Computed values

Within r2SCAN meta-GGA, CaNbVO₆ in No. 8 (+4.5% shear strain between [010] and [100]) (remark: doubtful: two programs disagree under PBEsol) is found to have a reflectivity at 589 nm of 17.09 % and an extinction coefficient k at 193 nm of 1.261.
Within TPSS, VMo₃ in No. 225 (at 7.5 GPa) is found to have a reflectivity at 589 nm of 61.40 %, a 589 nm refractive index of 3.924, an extinction coefficient k at 589 nm of 4.052, a 193 nm refractive index of 0.768 and an extinction coefficient k at 193 nm of 3.191.
Within r2SCAN meta-GGA, BaLuCuNiO5 in P4mm is found to have a reflectivity at 589 nm of 43.78 %, a 589 nm refractive index of 1.369, an extinction coefficient k at 589 nm of 2.032, a 193 nm refractive index of 2.003 and an extinction coefficient k at 193 nm of 0.561.
Zr2GeAsTe2 in P-4m2 was studied in DFT-LDA, where its reflectivity at 589 nm equals 51.18 %, its 589 nm refractive index equals 4.109, its extinction coefficient k at 589 nm equals 2.750, its 193 nm refractive index equals 1.293 and its extinction coefficient k at 193 nm equals 2.684.
Within DFT-LDA, PbGe₂Si₅ in No. 25 (at 8 GPa) is found to have a reflectivity at 589 nm of 45.89 %, a 193 nm refractive index of 0.796 and an extinction coefficient k at 193 nm of 2.671.
ScPd2Li in Fm-3m was studied in AM05, where its reflectivity at 589 nm equals 50.82 %, its 589 nm refractive index equals 2.234, its extinction coefficient k at 589 nm equals 2.777, its 193 nm refractive index equals 0.956 and its extinction coefficient k at 193 nm equals 2.112.
InGaAs₂ in No. 65 was studied in r2SCAN meta-GGA, where its reflectivity at 589 nm equals 68.27 %, its 589 nm refractive index equals 3.179, its extinction coefficient k at 589 nm equals 4.755, its 193 nm refractive index equals 0.604 and its extinction coefficient k at 193 nm equals 2.286.
Within DFT (PBEsol), AuCuPdSn in No. 40 is found to have a reflectivity at 589 nm of 54.62 %, a 589 nm refractive index of 2.482, an extinction coefficient k at 589 nm of 3.123 and an extinction coefficient k at 193 nm of 1.966.
Within DFT (PBEsol), Mn₇Ru in No. 139 (on the lattice of V7Ru) is found to have a reflectivity at 589 nm of 65.37 %, a 589 nm refractive index of 4.066, an extinction coefficient k at 589 nm of 4.615, a 193 nm refractive index of 1.014 and an extinction coefficient k at 193 nm of 2.297.
V7Si in I4/mmm was studied in r2SCAN meta-GGA (remark: doubtful: two programs disagree under PBEsol), where its reflectivity at 589 nm equals 48.64 %, its extinction coefficient k at 589 nm equals 2.658 and its extinction coefficient k at 193 nm equals 2.286.
Within r2SCAN meta-GGA, LaIrSbO6 in P312 (-4.5% biaxial strain in the (0001) plane) is found to have a reflectivity at 589 nm of 14.72 %, a 589 nm refractive index of 2.244, an extinction coefficient k at 589 nm of 0.021, a 193 nm refractive index of 2.662 and an extinction coefficient k at 193 nm of 1.122.
Within MS-B86bl, AuCu₂AsSe₄ in No. 111 is found to have a reflectivity at 589 nm of 41.73 %, a 589 nm refractive index of 2.495, an extinction coefficient k at 589 nm of 2.216, a 193 nm refractive index of 1.826 and an extinction coefficient k at 193 nm of 1.997.
Within r2SCAN meta-GGA, anatase (TiO₂) (-1% uniaxial strain along [100]) (remark: doubtful: two programs disagree under PBEsol) is found to have a reflectivity at 589 nm of 20.18 % and an extinction coefficient k at 193 nm of 1.043.
Ba₂Ag₄CuGe₃ in No. 115 (+1.5% biaxial strain in the (001) plane, other dimensions held) was studied in r2SCAN meta-GGA, where its reflectivity at 589 nm equals 55.90 %, its 589 nm refractive index equals 2.099, its extinction coefficient k at 589 nm equals 3.072, its 193 nm refractive index equals 1.167 and its extinction coefficient k at 193 nm equals 1.720.
When unstrained Nb (Im-3m) is measured, the refractive index is 3 (at 632.8 nm, ellipsometry). Within DFT (PBEsol), Nb in Im-3m (-0.8% biaxial strain in the (110) plane) is found to have a reflectivity at 589 nm of 56.23 %, an extinction coefficient k at 589 nm of 3.362, a 193 nm refractive index of 0.738 and an extinction coefficient k at 193 nm of 2.764.
Within r2SCAN meta-GGA, Pt₂Cu₃Au₃ in No. 6 (Pm order with 43% unlike pairs) is found to have a reflectivity at 589 nm of 67.75 %, a 589 nm refractive index of 1.832, an extinction coefficient k at 589 nm of 3.834 and an extinction coefficient k at 193 nm of 1.592.
RbICl₆ in No. 166 was studied in DFT (PBEsol) (remark: doubtful: two programs disagree under PBEsol), where its reflectivity at 589 nm equals 34.01 % and its extinction coefficient k at 589 nm equals 0.700.
Within r2SCAN meta-GGA, CaPdAl6 in P4/mmm is found to have a reflectivity at 589 nm of 54.24 %, a 589 nm refractive index of 3.849, an extinction coefficient k at 589 nm of 3.183, a 193 nm refractive index of 0.759 and an extinction coefficient k at 193 nm of 1.942.
Within DFT (PBEsol), HfPdNiAl in No. 216 is found to have a reflectivity at 589 nm of 40.80 %, a 589 nm refractive index of 3.150, an extinction coefficient k at 589 nm of 2.016, a 193 nm refractive index of 1.736 and an extinction coefficient k at 193 nm of 2.460.
Within HSE06+BSE, Sr₂Si₃O₈ in No. 12 is found to have a reflectivity at 589 nm of 9.000 % and a 589 nm refractive index of 1.857.
AlHf₂NbO₈ in No. 119 (-1.6% biaxial strain in the (001) plane) was studied in HSE06+BSE, where its reflectivity at 589 nm equals 13.81 % and its 589 nm refractive index equals 2.183.
In experiments on unstrained Cr (Im-3m), the refractive index is 3.281 (at 668 nm, polished bulk mirror, reflected-light polarimetry). Within DFT (PBEsol), Cr in No. 229 (+1% biaxial strain in the (001) plane, other dimensions held) is found to have a reflectivity at 589 nm of 62.13 %, a 589 nm refractive index of 4.365 and a 193 nm refractive index of 1.411.
Within r2SCAN meta-GGA, Pd₅Ag₄ in No. 139 is found to have a reflectivity at 589 nm of 60.79 %, a 589 nm refractive index of 2.183, an extinction coefficient k at 589 nm of 3.484 and an extinction coefficient k at 193 nm of 1.386.
NdRh₆Ge₄ in No. 187 was studied in LAK, where its reflectivity at 589 nm equals 52.67 %, its 589 nm refractive index equals 3.380, its extinction coefficient k at 589 nm equals 3.063, its 193 nm refractive index equals 1.768 and its extinction coefficient k at 193 nm equals 1.978.
Mo₂Al₃ in No. 139 (at 3 GPa) was studied in r2SCAN meta-GGA, where its reflectivity at 589 nm equals 54.69 %, its 589 nm refractive index equals 3.510, its extinction coefficient k at 589 nm equals 3.262, its 193 nm refractive index equals 2.202 and its extinction coefficient k at 193 nm equals 2.841.
Within DFT (PBEsol), WV2C in Cmcm (remark: doubtful: two programs disagree under PBEsol) is found to have a reflectivity at 589 nm of 54.55 %, a 589 nm refractive index of 3.595, an extinction coefficient k at 589 nm of 3.244 and an extinction coefficient k at 193 nm of 2.391.
Experiment gives LuAlO3 (Pnma) a refractive index of 1.94 (298 K, Ce-activated). LuAlO₃ in No. 160 was studied in Hartree-Fock, where its reflectivity at 589 nm equals 5.653 %, its 589 nm refractive index equals 1.624, its extinction coefficient k at 589 nm equals 0.000, its 193 nm refractive index equals 1.669 and its extinction coefficient k at 193 nm equals 0.000.
Ta₂HfVC₃ in No. 8 was studied in DFT (PBEsol), where its reflectivity at 589 nm equals 51.91 %, its 589 nm refractive index equals 3.588 and its 193 nm refractive index equals 1.915.
Within DFT (PBEsol), PdIn₂F₅ in No. 123 (-1% biaxial strain in the (001) plane) (remark: doubtful: the k-mesh, or the interpolation on it, may be too coarse) is found to have a reflectivity at 589 nm of 6.047 %, a 589 nm refractive index of 1.649 and an extinction coefficient k at 589 nm of 0.057.
Within DFT (PBEsol), Hg₃ZnS₃Te in No. 6 is found to have a reflectivity at 589 nm of 29.50 %, a 589 nm refractive index of 3.253, an extinction coefficient k at 589 nm of 0.606, a 193 nm refractive index of 1.991 and an extinction coefficient k at 193 nm of 2.012.
HgZnSi₂O₆ in No. 156 was studied in OFR2, where its reflectivity at 589 nm equals 16.51 %, its 589 nm refractive index equals 2.326, its extinction coefficient k at 589 nm equals 0.286, its 193 nm refractive index equals 1.872 and its extinction coefficient k at 193 nm equals 0.946.
Within r2SCAN meta-GGA, GaBSbAs in Pmm2 is found to have a reflectivity at 589 nm of 37.53 %, a 589 nm refractive index of 4.113, an extinction coefficient k at 589 nm of 0.439, a 193 nm refractive index of 1.261 and an extinction coefficient k at 193 nm of 2.781.